DFT results

- third transition state of the wet etch of SiGe by aqueous F⁻, for cleavage of the Si-Ge bond of the cluster Si(GeH3)(OH)2-GeH3, 1 further explicit water, etchant at 1 mol/L, associative path; at this point: H transfer: ωB97M-V/SMD//B3LYP-D4 charge of the central Si in Knizia's intrinsic atomic orbital scheme 1.62 e, partial charge on the leaving germanium from intrinsic atomic orbital analysis -0.07 e
- the second transition state in the aqueous cleavage of the Si-Si bond of SiF-Si at a corner of a ten-atom cage cut from silicon and capped with H, as on a (111) face (a cluster model of silicon) by NH2O⁻, 3 further explicit waters, etchant at 1 mol/L, associative path; at this point: Si-O forms and Si-Si breaks: ωB97M-V/SMD//B3LYP-D4 charge of the central Si in Knizia's intrinsic atomic orbital scheme 1.08 e, partial charge on the leaving silicon from intrinsic atomic orbital analysis -0.34 e, Wiberg bond order (WBO) of the forming silicon–oxygen bond 0.05
- third transition state in the aqueous cleavage of the Si-Ge bond of Si(OH)2-Ge on an edge of a ten-atom cage cut from silicon and capped with H, as on a (100) face, with Si elsewhere (a cluster model of SiGe) by HF, 3 further explicit waters, etchant at 1 mol/L, associative path; at this point: 2 H transfers: ωB97M-V/SMD//B3LYP-D4 charge of the central Si in Knizia's intrinsic atomic orbital scheme 1.61 e, partial charge on the leaving germanium from intrinsic atomic orbital analysis -0.29 e
- fourth transition state in the aqueous cleavage of the Si-Si bond of SiF3-Si(SiH3)(GeH3)2 (a cluster model of SiGe) by HF2⁻, 3 further explicit waters, etchant at 1 mol/L, associative path; at this point: Si-O forms and H transfer: ωB97M-V/SMD//B3LYP-D4 charge of the central Si in Knizia's intrinsic atomic orbital scheme 2.09 e, partial charge on the leaving silicon from intrinsic atomic orbital analysis -0.42 e, Wiberg bond order (WBO) of the forming silicon–oxygen bond 0.04
- third transition state along the aqueous NH2O⁻ etching pathway of silicon, modeled as Si-Si bond cleavage in the SiH(SiH3)F-SiH3 cluster, 3 further explicit waters, etchant at 1 mol/L, associative path; at this point: Si-O forms: ωB97M-V/SMD//B3LYP-D4 charge of the central Si in Knizia's intrinsic atomic orbital scheme 1.25 e, partial charge on the leaving silicon from intrinsic atomic orbital analysis -0.33 e
- third transition state in the aqueous cleavage of the Si-Si bond of Si(SiH3)F2-SiH3 (a cluster model of silicon) by water, 6 further explicit waters, in pure water, associative path; at this point: 2 H transfers: ωB97M-V/SMD//B3LYP-D4 charge of the central Si in Knizia's intrinsic atomic orbital scheme 1.61 e, partial charge on the leaving silicon from intrinsic atomic orbital analysis -0.24 e
- third intermediate in the aqueous cleavage of the Si-Si bond of SiF3-Si(GeH3)3 (a cluster model of SiGe) by OH⁻, 3 further explicit waters, etchant at 1 mol/L, associative path; at this point: with the bond broken and a new group on the center: ωB97M-V/SMD//B3LYP-D4 charge of the central Si in Knizia's intrinsic atomic orbital scheme 2.03 e, partial charge on the leaving silicon from intrinsic atomic orbital analysis -0.36 e
- third transition state along the aqueous OH⁻ etching pathway of silicon, modeled as Si-Si bond cleavage in the Si(OH)3-SiH2F cluster, 3 further explicit waters, etchant at 1 mol/L, associative path; at this point: H transfer: ωB97M-V/SMD//B3LYP-D4 charge of the central Si in Knizia's intrinsic atomic orbital scheme 1.91 e, partial charge on the leaving silicon from intrinsic atomic orbital analysis 0.48 e
- second intermediate (Int2) for HF2⁻ attack on SiH2(GeH3)-GeH3 (a cluster representing SiGe) leading to Si–Ge bond rupture in water, 2 further explicit waters, etchant at 1 mol/L, associative path; at this point: with the bond broken and a new group on the center: ωB97M-V/SMD//B3LYP-D4 charge of the central Si in Knizia's intrinsic atomic orbital scheme 0.93 e, partial charge on the leaving germanium from intrinsic atomic orbital analysis -0.41 e, Si-F WBO (newly formed bond) 0.57